[r2SCAN + T-matrix and Boltzmann transport] 4H-SiC (P63mc), Fe on Si's site, 4H polytype, hexagonal (h) Si site, charge +1, 1 unpaired electron, no free-carrier scattering, 1e20 defects/cm³ (remark: this method missed its lab check on dopants that give free carriers; the defect's scattering is probably a little low; leaves out scattering by the defect's spin or reorientation): phonon thermal conductivity normal to the c-axis at 300 K = 243 W m⁻¹ K⁻¹, lattice contribution to the thermal conductivity in the c direction at 300 K = 215 W m⁻¹ K⁻¹
[r2SCAN+rVV10] tetrakis(dimethylamido)hafnium(IV) on the bare (111) face of aluminum, coverage 0.91 per nm², intact (remark: this method missed its lab check): E_ads (negative for stable adsorption) = -1.81 eV
[transition-state theory on CCSD(T)//PBE0-D3(BJ)] gas-phase reaction AsH2(vinyl) → AsH3 + C2H2 (remark: not checked against measurements): log10 k_uni (s⁻¹) in the high-pressure limit at 200 °C = -27.6, log10 k_uni (s⁻¹) in the high-pressure limit at 300 °C = -20.5, log10 k_uni (s⁻¹) in the high-pressure limit at 400 °C = -15.4
[r2SCAN+rVV10 on rev-vdW-DF2 geometries] clean anatase TiO2(101) surface, ordered monolayer of the thiol C12H23F3S (R-SH → RS* + H*, R = 12,12,12-trifluorododecyl, H* on a surface anion), 2.58 molecules per nm², 1 per cell (remark: this kind of calculation missed its lab check; such changes were mostly too negative; protons moved, so the layer isn't quite the equation's product): change in work function after coating, taken as the vacuum-level step with band bending neglected = -0.66 eV
[r2SCAN+rVV10] hydrogenated amorphous SiC with 42 atomic percent hydrogen (simulated as Si40C44H60), reaction Si-CH3 + H2O → Si-OH + CH4 of one molecule with one Si-CH3 bond, at one 1.89 Å bond picked for a low product, with the attacked Si bonded to 3 C and 1 Si, and the leaving C to 3 H and 1 Si at angles of 107°, 107° and 119° to the bond, at the transition state (remark: the glass is a bond-switching model): q_Bader(attacked Si) = 2.09 e, partial charge (Bader) on the leaving C = -0.56 e, Bader charge of the molecule-derived O = -1.35 e, atoms-in-molecules (AIM) net charge of the transferred hydrogen = 0.48 e
[scalar-relativistic LDA] an isolated pair of neutral Ga and Ir atoms, lowest electronic state found, spin-unrestricted (remark: unlike r2SCAN's): twice the total spin projection (2S_z) at 1.6 Å = 0.00
[CCSD(T)//PBE0-D3(BJ)] the gas-phase reaction WHCl3 → WCl2 + HCl (remark: not checked against measurements; the products need a change of spin): one-step enthalpic barrier at 298 K = 299.5 kJ/mol
[DFT-r2SCAN] amorphous indium gallium zinc oxide with an atomic ratio of In:Ga:Zn = 2:1:3, In atom (bonded to 5 O; 3.56 Å from the defect) at an O vacancy holding two H (charge +2; as one H on metal and a hydroxyl; the missing O was bonded to 1 In and 3 Zn; nearest metals Zn at 1.7 Å, Zn at 2.2 Å, Zn at 2.2 Å, In at 2.5 Å and Zn at 3.0 Å) (remark: not checked against measurements; a learned potential made the glass; without the cell's charged background, about 0.2 eV higher per unit of positive charge; with the core hole its sign may differ): initial-state In 1s core-level shift (CLS) from the mean In binding energy in the defect-free film = -0.17 eV, initial-state In 1s core-level binding energy shift relative to the same atom in the defect-free structure = 0.05 eV
[r2SCAN+rVV10] amorphous HfO2 with a surface OH density of 6.7 nm⁻², Cl atom (no bond to the surface; accepting 4 H bonds from O) of reacted Si2Cl6 (split into Cl5Si2 (on O) and Cl (with no bond to the surface)), coverage 0.84 per nm² (remark: one small patch, and a learned potential made the glass; other products may be lower): length of the shortest hydrogen bond accepted from O (H to acceptor) = 1.98 angstrom, z − z(top heavy atom of the adsorbate-free surface) = 0.0 angstrom
[B2GP-PLYP-D3(BJ)//ωB97X-D3(BJ)] gas-phase dissociative ionization e⁻ + SiMe3(NMe2) → SiMe3⁺ + NMe2 + 2 e⁻ (remark: not checked against measurements): thermochemical reaction threshold ΔE(0 K) = 10.21 eV
[DFT-r2SCAN] amorphous GaZnO_x (Ga/Zn = 1/1), Ga atom (bonded to 4 O; 3.85 Å from the defect) at interstitial H (charge -1; as H on metal; nearest metals Ga at 1.6 Å, Ga at 2.2 Å, Ga at 3.0 Å, Zn at 3.1 Å and Zn at 3.3 Å) (remark: not checked against measurements; a learned potential made the glass; usually not the lowest form at this charge; without the cell's charged background, about 0.2 eV higher per unit of positive charge; with the core hole its sign may differ): initial-state Ga 1s core-level shift (CLS) from the mean Ga binding energy in the defect-free film = -0.32 eV, initial-state Ga 1s core-level binding energy shift relative to the same atom in the defect-free structure = -0.11 eV
[HSE06 (relaxed in HSE06)] nitrogen-on-oxygen substitutional defect in amorphous indium-gallium-zinc oxide (In:Ga:Zn molar ratio of 1:1:2), at an O site originally bonded to Ga at 1.88 Å, Zn at 2.02 Å, Zn at 2.07 Å, Zn at 2.08 Å (remark: a learned potential made the glass; not checked against measurements, and a related check on crystals missed; one site in one model; may include the glass's own relaxation): donor level (+1/0) below Ec = 1.61 eV, donor level (+1/0) above Ev = 1.02 eV
[transition-state theory on r2SCAN+rVV10] Ge monolayer on Si(001)-(2×1), bare except at the reaction site, reaction SiH2CH3* → SiH2* + CH3* (decomposition of an adsorbed fragment; the group's CH3 moves to a surface Ge atom that is two bonds from its site, and its Si atom bonds to a surface Ge atom that is two bonds from its site) at the two atoms of one dimer (Ge-SiH2CH3 and Ge-H), 2.36 nm² cell (remark: this method missed its lab check on barriers; a state with two lone dangling bonds may have a lower, spin-polarized form; a structure isn't fully relaxed): log10 k (k in s⁻¹) at 400 °C = -0.3, log10 k (k in s⁻¹) at 600 °C = 2.5, log10 k (k in s⁻¹) at 800 °C = 4.2, log10 k (k in s⁻¹) at 1000 °C = 5.4
[DFT-HSE06] chlorine-on-oxygen substitutional defect in amorphous indium-gallium-zinc oxide (In:Ga:Zn molar ratio of 1:3:2), Fermi level at the conduction band minimum, against ½Cl2 and ½O2 (remark: a learned potential made the glass; not checked against measurements; some of its traps are shallow in r2SCAN, and may ionise in a larger cell): site-to-site variation (standard deviation) of ΔHf for the defect with charge -1 = 0.53 eV
[LAK on r2SCAN geometries] amorphous InZnO_x (In/Zn = 1/1), O atom (bonded to 3 In and 1 Zn; 2.55 Å from the defect) at interstitial H (charge -1; as H on metal; nearest metals Zn at 1.7 Å, In at 1.8 Å, Zn at 2.5 Å, In at 2.8 Å and Zn at 3.3 Å) (remark: such values missed their lab check; a learned potential made the glass; usually not the lowest form at this charge): ¹⁷O NMR quadrupolar coupling parameter C_Q = 1.63 MHz
[DFT-HSE06] amorphous HfO2/amorphous InGaZn4O7 heterostructure, O atom (bonded to 1 Zn at 1.96 Å and 2 Hf at 2.05 to 2.24 Å; 0.1 Å into the amorphous InGaZn4O7 from the interface) in a stack (remark: one small model of the interface): IAO-derived net atomic charge q(O) in the ground state = -1.00 e